| Compound | Symmetry | Method | B_0 [GPa] |
|---|---|---|---|
| AgCu₃Sn₃ | I4mm, no. 107 | MACE-MPA-0 (machine-learned potential) | 54 |
| GaSbSe₂Te | P3m1, no. 156 | rev-vdW-DF2 | 36 |